At the r2SCAN+D3(BJ) level, an ultrathin sheet of FeRhSe2 (space group P-4m2, no. 115) (1 layer) shows a mean distance to the closest neighbouring atom of 2.361 Å, a distance between the outermost atomic planes of 2.813 Å and an a-axis lattice constant of 3.792 Å.

At the GGA-PBEsol level, Sr3Ga4 (space group Immm, no. 71) shows a ΔH_f of -0.46 eV per atom.

At the HSE level, Si at the In position in InGaAl2O6 (space group R3m, no. 160) (1 in 4) (remark: doubtful) shows a substitution energy E_sub of -0.86 eV.

According to r²SCAN, the (010) surface of Ga3PAs2 (space group Cc) (5.9 Å film) has a surface energy per unit area of 0.85 J m-2.

According to SevenNet-0 (machine-learned potential), Ca6O5F (space group C2/m, no. 12) has a lowest zone-center optical phonon frequency (negative if imaginary) of 145.1 cm⁻¹.

According to r2SCAN+rVV10, Zn at the In position in Ge2BiInTe5 (space group P3m1, no. 156) (1 in 4) has a substitution energy E_sub of 0.02 eV.

According to PET-OMat-S (machine-learned potential), a neutral Te self-interstitial in BaCuCrTe3 (space group P2_1/m, no. 11) (24-atom cell, from the pure elements) has an E_form of 0.79 eV.

According to GGA-PBEsol, a TaNbPd(100) slab (space group P4/nmm, no. 129) (6.5 Å film) has a work function Φ of 3.99 eV.

At the PBEsol+DMFT level, MnRu3Ga2 (space group P2/m, no. 10) shows a maximum PM-phase persistent d-shell moment of 3.004 Bohr magnetons and an instantaneous d-shell moment (maximum over sites) of 3.294 Bohr magnetons.

At the r2SCAN+SOC level, the (10-10) surface of Ca6AuSb2 (space group P-62m) (21.3 Å film) shows a work function Φ of 2.69 eV.

At the r²SCAN level, ScInTe2 (space group R-3m, no. 166) shows a C13 of 21.18 GPa, a C33 of 55.63 GPa, a C44 of 28.81 GPa, a polycrystalline Poisson's ratio ν (Hill average) of 0.226, a polycrystalline longitudinal sound velocity of 3.402 km s⁻¹ and a shear sound speed (polycrystalline) of 2.023 km s⁻¹.

At the MACE-MPA-0 (machine-learned potential) level, the (10-10) surface of CeNiZn (space group P-62m) (5.9 Å film) shows a surface energy per unit area of 1.25 J m-2.

According to GGA-PBEsol, a neutral Al vacancy (site 2 of 6) in YInAl6N8 (space group Pm, no. 6) (32-atom cell, from the pure elements) (remark: doubtful) has an E_form of 8.49 eV.

According to GGA-PBEsol, the neutral O interstitial in Ru2CuAl3 (space group P4/mmm, no. 123) (24-atom cell) has a largest displacement of a host atom of 0.201 Å.

At the SevenNet-l3i5 (machine-learned potential) level, YSc4Hf (space group Amm2, no. 38) (remark: without LO-TO splitting) shows a highest phonon wavenumber at q = 0 (without LO–TO splitting) of 181 cm⁻¹.

At the GGA-PBEsol level, a neutral Ir-on-Al antisite (5-fold site) in LaIr2Al3 (space group Cmcm) (24-atom cell, from the pure elements) shows an E_form of 1.37 eV.

At the r2SCAN+D3(BJ)-ATM level, the (110) surface of Zr4PdAu (space group P4/mmm) (4.7 Å film) (remark: doubtful: it includes the strain energy of another functional's geometry) shows a surface energy per unit area of 1.94 J m-2.

At the HSE level, Ge substituting for P (site 3 of 4) in In4Al3P4As3 (space group Cm) (1 in 12) (remark: doubtful) shows a total spin moment per cell of 0.000 Bohr magnetons and a maximum local spin moment of 0.000 Bohr magnetons.

At the r2SCAN+SOC level, a Mg5ZnGa4(110) slab (space group P4/mmm, no. 123) (7.0 Å film) (remark: doubtful) shows a near-Fermi-level density of states (DOS, window half-width ≈ 0.2 eV) of 0.348 states/eV per atom.

According to GGA-PBEsol, Ti at the Y position in Y2Fe3Si (space group P6_3/mmc, no. 194) (1 in 12) (remark: doubtful) has a substitution energy E_sub of -0.31 eV.

According to GGA-PBEsol, neutral Y on the In site (next to 6 Rh) in Y2Rh3PdIn2 (space group P3m1, no. 156) (32-atom cell) has a near-Fermi-level density of states (DOS, window half-width ≈ 0.4 eV) of 0.625 states/eV per atom.

According to r²SCAN, a Ca3Pd2Ga3Ge(10-10) slab (space group P-62m, no. 189) (6.3 Å film) has a near-Fermi-level density of states (DOS, window half-width ≈ 0.2 eV) of 0.333 states/eV per atom.

According to r2SCAN-L, InGaAlB2Sb5 (space group Cm, no. 8) has a near-Fermi-level density of states (DOS, window half-width ≈ 0.4 eV) of 0.051 states/eV per atom.

At the HSE level, a Ti5Ru6As(001) slab (space group Immm, no. 71) (12.9 Å film) (remark: doubtful: it includes the strain energy of another functional's geometry) shows a surface energy per unit area of 3.02 J m-2.

At the WC level, Ra substituting for Rb in RbKCl2 (space group Fm-3m) (1 in 8) shows a calculated max. energy gap near E_F of 4.582 eV and a calculated energy gap between occupied and unoccupied states of 0.000 eV.

According to HSE, a neutral Rb vacancy (4-fold site) in Rb4NiO4 (space group C2/m) (36-atom cell) has a near-Fermi-level density of states (DOS, window half-width ≈ 0.4 eV) of 0.143 states/eV per atom, a spin polarisation near the Fermi level of -74.89 %, a total spin moment per cell of 9 Bohr magnetons and a maximum local spin moment of 1.124 Bohr magnetons.

At the HSE level, a Sc3AuO6(100) slab (space group P-1, no. 2) (6.4 Å film) shows an ionization energy of 6.87 eV.

According to r²SCAN, Fe at the Ca position in infinite-layer CaCuO2 (1 in 8) has a near-Fermi-level density of states (DOS, window half-width ≈ 0.4 eV) of 0.218 states/eV per atom, a spin polarisation near the Fermi level of -9.29 %, a total spin moment per cell of 4.75 Bohr magnetons and a maximum local spin moment of 4.007 Bohr magnetons.

At the GGA-PBEsol level, a neutral O vacancy in cubic quadruple perovskite LaMn7O12 (40-atom cell, from the pure elements) shows an E_form of 4.11 eV.

At the LAK level, Ba2TlPCl2 (space group P-6m2, no. 187) shows a reciprocal of the direction-averaged inverse hole effective mass of 3.882 m_0.

At the PET-OMAD-S (machine-learned potential) level, Mg4Sn3GeN8 (space group P1, no. 1) shows a ΔH_f of -0.52 eV per atom.

At the GGA-PBEsol level, a neutral Ge vacancy (site 2 of 9) in Ge9Si2C (space group P3m1, no. 156) (48-atom cell, from the pure elements) shows an E_form of 2.48 eV.